DFT results

* Sn4C3Ge [P-43m]: SevenNet-0 (machine-learned potential) frequency of the lowest Γ-point optical mode (negative values denote imaginary frequencies) 84.59 cm⁻¹
* AsGaAl2N4 [Pm]: MACE-MPA-0 (machine-learned potential) frequency of the lowest Γ-point optical mode (negative values denote imaginary frequencies) 42.91 cm⁻¹
* AgIn [C2/m]: PBEsol frequency of the lowest Γ-point optical mode (negative values denote imaginary frequencies) 65.49 cm⁻¹
* HfCrFe2 [P4/mmm]: PW91 frequency of the lowest Γ-point optical mode (negative values denote imaginary frequencies) 100.3 cm⁻¹
* h-BN [P6_3/mmc], +2% axial strain along [1-100] at fixed cross-section: GFN1-xTB (tight binding) frequency of the lowest Γ-point optical mode (negative values denote imaginary frequencies) 18.07 cm⁻¹
* AlB2-type HfB2 [P6/mmm], biaxial ε∥ = +0.8%, (0001) plane: PBEsol frequency of the lowest Γ-point optical mode (negative values denote imaginary frequencies) 447.6 cm⁻¹
* SrCaSn2O6 [P4/mmm]: SevenNet-l3i5 (machine-learned potential) frequency of the lowest Γ-point optical mode (negative values denote imaginary frequencies) -201.2 cm⁻¹
* GeSi3 [Pmc21], +4.5% shear strain between [001] and [100]: PET-MAD-S 1.6 (machine-learned potential) frequency of the lowest Γ-point optical mode (negative values denote imaginary frequencies) 83.67 cm⁻¹
* Mg3SeTe2 [P3m1]: PET-OMAD-S+D3(BJ) (machine-learned potential) frequency of the lowest Γ-point optical mode (negative values denote imaginary frequencies) 18.43 cm⁻¹
* HgZnSe2 [P3m1], uniaxial [0001] strain of +1%: Stillinger-Weber (force field) frequency of the lowest Γ-point optical mode (negative values denote imaginary frequencies) 57.58 cm⁻¹
* rutile TiO2 [P42/mnm], +1% biaxial strain in the (001) plane, other dimensions held: r2SCAN frequency of the lowest Γ-point optical mode (negative values denote imaginary frequencies) -56.20 cm⁻¹, mean clamped-ion dielectric constant 6.986, n∞ (orientational average) 2.643; vs experimental value: unstrained TiO2 (rutile, P42/mnm): electronic permittivity = 7, refractive index = 2.6 (single crystal, at 1000 nm)
* ZrTiSi2 [Pmm2]: LDA frequency of the lowest Γ-point optical mode (negative values denote imaginary frequencies) 44.01 cm⁻¹
* WSSe, ultrathin sheet: MACE-MPA-0 (machine-learned potential) frequency of the lowest Γ-point optical mode (negative values denote imaginary frequencies) 94.14 cm⁻¹
* MgAgSb [F-43m]: MACE-MPA-0 (machine-learned potential) frequency of the lowest Γ-point optical mode (negative values denote imaginary frequencies) 112.7 cm⁻¹
* RuNiSi4 [R-3m]: PBEsol frequency of the lowest Γ-point optical mode (negative values denote imaginary frequencies) 90.31 cm⁻¹
* CuO [P42/mmc], -1% uniaxial strain along [110]: PBE frequency of the lowest Γ-point optical mode (negative values denote imaginary frequencies) 172.1 cm⁻¹